Simulation summary

When Zr5Ir3 (P63/mcm) (r2SCAN structure) is calculated with DFT (PBEsol), the ⟨v_F⟩ is 2.85 ×10⁵ m/s.
We ran optB86b-vdW on a 3-layer stack of GaS in AbbA BccB AbbA stacking (sites lettered from the bottom, anions in capitals) (remark: not checked against measurements) and found that its a (fixed at the monolayer value) is 3.592 angstrom, its interlayer binding energy E_b per interface is 19.22 meV/Å², its change in electrostatic potential from the bottom vacuum to the top vacuum is 0.0 mV and its perpendicular 2D polarization P_⊥ (positive from bottom to top) is 0.000 pC/m.
When an O atom (bonded to H and S) of intact adsorbed MeSO3H on pristine molybdenum (110) substrate (coverage 0.89 per nm²) is calculated with RPBE ΔSCF on r²SCAN+rVV10 geometries (remark: its lab check passed, but had no case like this; at best metastable, as a reacted form is lower), the O 1s core-level binding energy relative to E_F (calibrated against one experimental peak) is 533.71 eV.
When an In atom (bonded to 5 O; 3.78 Å from the defect) at interstitial H (charge +1; as a hydroxyl; nearest metals In at 2.5 Å, In at 2.7 Å, In at 2.8 Å, Zn at 2.8 Å and In at 2.9 Å) in amorphous In-Ga-Zn oxide (In:Ga:Zn = 2:1:2) is calculated with r2SCAN meta-GGA (remark: not checked against measurements; a learned potential made the glass; includes a lasting rearrangement of the glass; without the cell's charged background, about 0.2 eV higher per unit of positive charge; with the core hole its sign may differ), the In 1s XPS binding energy shift (initial-state approximation) referenced to the mean of all In sites in the defect-free film is 0.16 eV and the initial-state contribution to the In 1s binding energy shift, referenced to the same atom with no defect present is -0.08 eV.
When AlI4 on the Al-terminated (001) surface of θ-phase CuAl2 is calculated with optB88-vdW//rev-vdW-DF2 (remark: the same calculation in rev-vdW-DF2 missed its lab check; an adsorbate has partly split; some starts fell apart, so it may be short-lived), the formation energy E_f with respect to solid aluminum and gaseous HI and H2 is -6.97 eV.
We ran transition-state theory on ωB97M-V//r²SCAN+rVV10 on tetrakis(dimethylamido)hafnium adsorbed on 4H-SiC(0001) surface with one OH group bonded to each topmost Si (0.98 nm² cell, gas at 10 Pa) (remark: not checked against measurements; on the hexagonally stacked one of this polytype's two terraces) and found that its log10 of the equilibrium site occupancy (fraction of sites) by the intact molecule at 250 °C, neglecting reactions is -9.9.
We ran DFT (PBEsol) on Zn/Hf co-substituted wurtzite AlN with cation-site fractions of 25% Zn and 25% Hf (stress-free, one quasi-random Al24Zn12Hf12N48 cell) (remark: not checked against measurements) and found that its a is 3.281 angstrom and its c is 5.044 angstrom.
We ran DD-r²SCAN on N on O's site next to Si on Hf's site in HfO2 (Pca21) (in its lowest form at each charge) (remark: not checked against measurements) and found that its charge-state -1 relaxation volume, Fermi level pinned to the valence band edge is 3.7 Å3, its trace of the relaxation volume tensor for q = -1, E_F at the CBM is 1.9 Å3, its rate of change of the formation energy with equibiaxial tensile strain in (001), charge -1, Fermi level at the top of the valence band is -105 meV/% and its strain coefficient of the formation energy for uniaxial stress along [100], tension positive, charge state q = -1, E_F = VBM is -40 meV/%.
We ran r²SCAN+rVV10 on the etch step *TiF2 + *O + HF(g) + HF(g) → *TiF2-F + *O-H + HF(g) (HF splitting its H-F bond over TiF2 and O, with a second HF as the proton's relay) on fluorinated anatase TiO2(101), with 5.2 terminal F and 5.2 bridging F per nm² (1.16 nm² cell) and found that its pre-reaction highest occupied energy level of the slab with respect to vacuum is -9.69 eV, its vacuum-aligned LUMO level of the starting slab is -6.76 eV and its change in outward dipole moment per cell from the initial surface to the transition state is 0.02 e Å.
When the Ge_Mg defect in magnesium monoxide (MgO) (charge +2) is calculated with DFT (PBEsol), the d_Ge–O (6 nearest O) is 1.96 angstrom and the stretching force constant between germanium and each of its 6 nearest oxygen atoms is 4.4 eV/Å².
We ran r²SCAN+rVV10 on RuCp2 adsorbed on hydroxylated β-Ga2O3(010), with 5.8 terminal OH and 5.8 bridging OH per nm² (coverage 0.73 per nm², intact) and found that its Bader charge on the adsorbate (net, positive for electron loss) is 0.05 e and its vacuum energy level shift on adsorption is -0.23 eV.
When the elementary step CCHCHCHCCHC* + * → CHCCHCHCHC* + C* on Ir(111) is calculated with rev-vdW-DF2 (remark: this method missed its lab check), the energy barrier for the surface reaction from the adsorbed initial state is 1.79 eV.
When a 5-layer stack of BN in Ab Bc Ab Bc Cb stacking (sites lettered from the bottom, anions in capitals) is calculated with r²SCAN+rVV10 (remark: not checked against measurements), the interlayer binding energy E_b per interface is 21.48 meV/Å², the change in electrostatic potential from the bottom vacuum to the top vacuum is 120.1 mV and the perpendicular 2D polarization P_⊥ (positive from bottom to top) is 1.063 pC/m.
We ran ωB97M-V//ωB97X-D3(BJ) on the gas-phase dissociation Rh(allyl)⁺ → Rh + allyl⁺ (remark: not checked against measurements; a ground state's spin is unsure; an atom's spin-orbit lowering may be too small) and found that its E_diss at 0 K is 4.23 eV.
When the gas-phase dissociative ionization e⁻ + GeHFCl → GeHCl + F⁺ + 2 e⁻ is calculated with B2GP-PLYP-D3(BJ)//ωB97X-D3(BJ) (remark: not checked against measurements), the thermodynamic threshold energy at 0 K is 21.19 eV.
We ran ωB97M-V//PBE0-D3(BJ) on the gas-phase reaction W(OiPr)5 → WH(OiPr)4 + Me2CO (remark: not checked against measurements; the saddle lies below the separated products) and found that its one-step activation enthalpy at 298 K is 150.5 kJ/mol, its Gibbs activation energy of the one-step reaction at 298 K and 1 bar is 154 kJ/mol, its Gibbs activation energy of the one-step reaction at 500 K and 1 bar is 154 kJ/mol and its Gibbs activation energy of the one-step reaction at 700 K and 1 bar is 155 kJ/mol.
We ran HSE06 hybrid DFT on I on C's site in C (Fd-3m) (charge +1) (remark: from a small supercell, whose images affect the defect strongly) and found that its d_I–C (3 nearest C) is 1.90 angstrom and its d(I–C) for the 4th nearest C atom is 1.97 angstrom.
We ran transition-state theory on rev-vdW-DF2//r²SCAN+rVV10 on the reaction O-TaCl4* + NH3 → O-TaCl3(NH2)* + HCl (co-reactant's ligand exchange; following O-H* + TaCl5 → O-TaCl4* + HCl; the grafted Ta is bonded to one O and one OH of the surface) on α-cristobalite SiO2(101) with 4.9 single silanols per nm² (1.63 nm² cell) (remark: r2SCAN+rVV10 missed its lab check on barriers; the products lie above the transition state) and found that its log10 of the reaction rate per free site in s⁻¹ from the gas at 1 Torr and 400 °C is 2.1, its common logarithm of the rate constant in s⁻¹ for the adsorbed reactant to cross the barrier at 100 °C is -5.4, its common logarithm of the rate constant in s⁻¹ for the adsorbed reactant to cross the barrier at 200 °C is -1.7, its common logarithm of the rate constant in s⁻¹ for the adsorbed reactant to cross the barrier at 300 °C is 0.7 and its common logarithm of the rate constant in s⁻¹ for the adsorbed reactant to cross the barrier at 400 °C is 2.4.
When BaCu2Sb2 (barium copper antimonide) (P4/nmm, #129) (r2SCAN structure) is calculated with LAK + Boltzmann transport with a constant mean free path (remark: the same calculation in r2SCAN missed its lab check; so anisotropic that a polycrystal's value can lie far from the mean), the apparent carrier density 1/(e·abs(⟨R_H⟩)) at 295 K is 1.09 ×10²² cm⁻³ and the 295 K Hall mobility per nm of MFP is 2.88 cm2/V·s.
When the etch step (*N)2(*NH)SiF + H2O(g) → (*N)(*NH)SiF(OH) + *NH (H2O breaking the Si-N back bond (to *N)) on amorphous Si3N4 with 4.3 NH2 and 4.3 NH per nm² (at the Si that starts bonded to F at 1.61, N at 1.70, N at 1.78 and N at 1.82 Å, whose 1.82 Å bond breaks, 1.16 nm² cell) is calculated with rev-vdW-DF2//r²SCAN+rVV10 (remark: r2SCAN+rVV10 missed its lab check on barriers; its edge-sharing tetrahedra may be unusually reactive; one patch of a glass that a learned potential made; one site of one small amorphous model; the surface is metastable, as it has a lower form), the E_a (from the adsorbed state) is 1.34 eV, the barrier height relative to the separated reactants is 0.62 eV and the backward barrier is 2.36 eV.
We ran r2SCAN meta-GGA on a Zn atom (bonded to 4 O and 1 H; to 4 O without the defect; 1.77 Å from the defect) at interstitial H (charge -1; as H on metal; nearest metals Zn at 1.7 Å, Zn at 1.7 Å, Zn at 1.8 Å, In at 2.9 Å and Zn at 3.3 Å) in amorphous In-Ga-Zn oxide (In:Ga:Zn = 5:1:6) (remark: not checked against measurements; a learned potential made the glass; usually not the lowest form at this charge; includes a lasting rearrangement of the glass; without the cell's charged background, about 0.2 eV higher per unit of positive charge; with the core hole its sign may differ) and found that its Zn 1s XPS binding energy shift (initial-state approximation) referenced to the mean of all Zn sites in the defect-free film is 0.34 eV and its initial-state contribution to the Zn 1s binding energy shift, referenced to the same atom with no defect present is 0.34 eV.
When a V_Ga-Sn_In pair in indium gallium zinc oxide (InGaZnO4) (P2/m, #10) (Ga and Zn ordered in rows, charge -1, spin 1/2, on the In site with 6 O at a mean 2.19 Å, about C1 symmetry, nucleus: Zn with 4 O at 1.94 to 2.00 Å, 1.97 Å from the atom with the most spin) is calculated with HSE06 hybrid DFT, the spin density integrated over the atom's Voronoi cell is 0.007 electrons, the l = 0 projected spin population in the atom's PAW sphere is -0.004 electrons, the p-projected spin magnetization within the atom's PAW sphere is -0.006 electrons and the d-orbital spin population in the atom's PAW sphere is 0.016 electrons.
When MnBr(CO)⁻ formation from gaseous MnBr(CO)2 by electron-induced dipolar dissociation with loss of CO⁺ is calculated with B2GP-PLYP-D3(BJ)//ωB97X-D3(BJ) (remark: not checked against measurements; spin-contaminated), the thermodynamic threshold energy at 0 K is 13.63 eV.
When the CF3CHO adsorbate on Rh(111) is calculated with rev-vdW-DF2, the d_min(O–Rh), adsorbate O to surface Rh is 2.15 angstrom, the d_min(C–Rh), adsorbate C to surface Rh is 2.07 angstrom, the r(O–C) within the adsorbate is 1.39 angstrom, the r(C–H) within the adsorbate is 1.11 angstrom, the length of the C–C bond in the adsorbed state is 1.52 angstrom and the d_max(C-F) within the adsorbate is 1.37 angstrom.